First-principles data

| crystal | space group | system | method | remark | result |
|---|---|---|---|---|---|
| SiH3CH3 on Si-terminated Mo3Si(110) with a preadsorbed CO density of 3.0 × 10¹⁴ cm⁻² | - | 1.35 nm² cell | r²SCAN+rVV10//rev-vdW-DF2 | the same calculation in rev-vdW-DF2 missed its lab check on clean surfaces | adsorption energy (negative values indicate binding) -1.51 eV; change in adsorption energy relative to the clean surface (positive = weaker binding) 0.03 eV |
| hydrogen ingress at the (111) face of palladium | - | the most weakly bound atom of an adsorbed layer of 15.1 H atoms/nm² (9 per cell), with the others left on the surface, from its most stable site up to 2.15 Å deep to that 2.15 to 4.3 Å deep | RPBE on rescaled rev-vdW-DF2 geometries | not checked against measurements | zero-point-exclusive overall barrier height 0.14 eV |
| GaAs | F-43m | substitutional Au on the Ga site at the As-core undissociated 60° dislocation, Burgers vector 1/2⟨110⟩, line along ⟨110⟩, glide plane (111), core structure: glide set, with a 5/7 ring and a single period, one defect per 16.0 Å of line | HSE06 on r²SCAN geometries | the same calculation in r2SCAN missed its lab check in Si | E_b to the dislocation (E_b > 0 attractive), E_F at midgap, q_core = 0, q_bulk = -1 1.25 eV; defect–dislocation binding energy for q = +1, positive for attraction 1.95 eV; defect–dislocation binding energy for q = 0, positive for attraction 1.57 eV; defect–dislocation binding energy for q = -2, positive for attraction 0.78 eV |
| Mn occupying Ni sites at a symmetric tilt boundary in CsCl-type NiAl (Σ = 5, boundary plane (210), tilt axis [001]) | - | 1.36 solute atoms per nm² | LDA + Landauer transport | the same calculation in r2SCAN missed its lab check on pure metals' clean boundaries; what a magnetic solute adds depends strongly on the functional; may not be converged | spin-up specific resistance 1.54 fΩ m²; specific resistance of the spin-down channel 2.19 fΩ m² |
| RuTi | Pm-3m | germanium substituting for titanium (Ge_Ti) | optB86b-vdW on r²SCAN geometries | not checked against measurements | dissolution energy of Ge with elemental bulk Ge and Ti as reference states 0.42 eV |
| amorphous gallium-zinc oxide (1:1 Ga:Zn) | - | O atom (bonded to 2 Ga and 1 Zn; 2.78 Å from the defect) at interstitial H (charge -1; as H on metal; nearest metals Ga at 1.6 Å, Zn at 2.1 Å, Ga at 2.9 Å, Zn at 3.0 Å and Zn at 3.3 Å) | r²SCAN | such values missed their lab check; a learned potential made the glass; usually not the lowest form at this charge | ¹⁷O quadrupole coupling C_Q (eQV_zz/h) 5.97 MHz; asymmetry parameter of the nuclear quadrupole interaction 0.41 |
| wurtzite ZnO doped with 25% Ca on the cation sites | - | (0001) film at 0% biaxial strain, one quasi-random Zn36Ca12O48 cell, uniform polarization reversal through the layered hexagonal structure | HSE06 on r²SCAN+rVV10 geometries | not checked against measurements | ferroelectric switching energy barrier 199.6 meV per formula unit |
| CH3 on Si-terminated NiSi2(111) with a preadsorbed PF3 density of 1.7 × 10¹⁴ cm⁻² | - | 1.15 nm² cell | optB88-vdW//rev-vdW-DF2 | the same calculation in rev-vdW-DF2 missed its lab check on clean surfaces; an adsorbed state may be short-lived | adsorption energy (negative values indicate binding) -2.75 eV; change in adsorption energy relative to the clean surface (positive = weaker binding) -0.07 eV |
| amorphous indium-zinc oxide (5:1 In:Zn) | - | O atom (bonded to 2 In and 1 Zn; to 2 In and 2 Zn without the defect; 2.74 Å from the defect) at an O vacancy holding one H (charge +1; as H on metal; the missing O was bonded to 4 In; nearest metals In at 2.0 Å, In at 2.3 Å, In at 2.5 Å, In at 2.9 Å and Zn at 3.4 Å) | r²SCAN | not checked against measurements; a learned potential made the glass; without the cell's charged background, about 0.2 eV higher per unit of positive charge; with the core hole its sign may differ | initial-state ΔBE(O 1s) vs. the O mean in the defect-free film -0.65 eV; initial-state chemical shift of the O 1s XPS binding energy from the same atom's defect-free value -0.35 eV |
| Al7BN8 | Cm | Sc on B's site, an ordered alloy | HSE | this charge state isn't settled | Sc–N nearest-neighbour bond length for charge 0 2.06 Å; Sc off-site displacement, q = 0 0.17 Å; Sc–N nearest-neighbour bond length for charge -2 2.05 Å; Sc off-site displacement, q = -2 0.16 Å |
| wurtzite BeO | P63mc | interstitial Pt | DD-RSH-CAM | - | Pt–O nearest-neighbour bond length for charge +4 1.93 Å; Pt–O nearest-neighbour bond length for charge +3 1.95 Å; Pt–O nearest-neighbour bond length for charge +2 1.88 Å; Pt–O nearest-neighbour bond length for charge +1 1.87 Å; Pt–O nearest-neighbour bond length for charge 0 1.89 Å; Pt–Be nearest-neighbour bond length for charge -2 2.02 Å |
| reconstructed clean C54-TiSi2(001) after adsorption of 23.0 F per nm² | - | 1.57 nm² cell | r²SCAN+rVV10 | a rebuilt layer, which a real surface needn't reach; r2SCAN+rVV10's magnetism here may be an artefact | work function Φ 5.68 eV; work function change relative to the unmodified surface 1.18 eV |
| SiC | P63mc | Si-site Cu at the Si-core 90° partial (Shockley type, basal plane), 4H polytype, Burgers vector 1/3⟨1-100⟩, line along ⟨11-20⟩, glide plane (0001), core structure: glide set, with the single-period reconstruction, one defect per 12.3 Å of line | HSE06 on r²SCAN geometries | the same calculation in r2SCAN missed its lab check in Si | defect–dislocation binding energy for q = -1, positive for attraction 2.93 eV; defect–dislocation binding energy for q = +1, positive for attraction 4.31 eV; defect–dislocation binding energy for q = 0, positive for attraction 3.10 eV |
| complex formation equilibrium C2H8N2 + [Cu(C2H8N2)2(H2O)]²⁺ ⇌ [Cu(C2H8N2)3]²⁺ + H2O in aqueous medium | - | ligand, in any protonation state: ethylenediamine | PBE0-D3(BJ)/SMD//B3LYP-D4 with 12 explicit outer waters | the same calculation in ωB97M-V/SMD missed its lab check; the method's mean absolute error on like measurements is 3.3 log units; a structure keeps a stray imaginary mode | log10 of the stability constant at 25 °C -0.4 |
| bare Al(111) | - | surface Al atom (bonded to H and 6 Al; 0.3 Å above the adsorbate-free surface's top heavy atom) beside the adsorbed product of the step H2 → H* + H* (H2 dissociates at a bond to H), coverage 0.91 per nm² | RPBE ΔSCF on r²SCAN+rVV10 geometries | its lab check passed, but had no case like this; the product may have lower forms | Al 2p3/2 BE (vs. E_F, one-point calibration to experiment) 72.64 eV; Al 2p3/2 chemical shift referenced to the substrate's own Al 2p3/2 line 0.00 eV |
| α-cristobalite SiO2(101) slab with 4.9 single Si–OH groups per square nanometer of surface | - | reaction O-AlMe(OiPr)* + N2O → O-Al(OMe)(OiPr)* + N2 (oxidant's insertion; following O-H* + AlMe2(OiPr) → O-AlMe(OiPr)* + CH4; the grafted Al is bonded to one O and one OH of the surface), 1.63 nm² cell | r²SCAN+rVV10 | - | Hirshfeld net atomic charge of the reacting carbon in the activated complex -0.18 e; Hirshfeld net atomic charge of the reacting nitrogen in the activated complex 0.14 e; Hirshfeld net atomic charge of the reacting oxygen in the activated complex -0.15 e; post-reaction HOMO level of the slab relative to E_vac (any gaseous by-product removed) -6.47 eV; E_LUMO − E_vac of the slab after reaction, with any gaseous byproduct removed -1.53 eV |